optPBE-vdW run on InSb2Te4, sheet, two layers, turned 180°, Te over Te (remark: doubtful) finished: density of states within about 0.2 eV of the Fermi level = 0.561 states/eV per atom
HSEsol run on CoSe, sheet, two layers, turned 180°, Se over Co finished: density of states within about 0.2 eV of the Fermi level = 0.508 states/eV per atom
rVV10 run on Ni₃GeTe₂, 2D form, two layers, turned 180°, Te over Te finished: density of states within about 0.2 eV of the Fermi level = 0.642 states/eV per atom, binding energy of the two layers = 0.395 J/m²
LDA run on Co₂AsTe₂, 2D form, two layers, parallel, Te over Co finished: density of states within about 0.2 eV of the Fermi level = 0.612 states/eV per atom, binding energy of the two layers = 0.301 J/m²
PBEsol run on MnSeTe, 2D form, two layers, parallel, Se over Se finished: density of states within about 0.2 eV of the Fermi level = 0.505 states/eV per atom, spin polarisation near the Fermi level = 24.85 %, largest spin moment on one atom = 3.095 μB
mBEEF run on InSb₂Se, 2D form, two layers, parallel, Sb over Sb finished: density of states within about 0.2 eV of the Fermi level = 0.360 states/eV per atom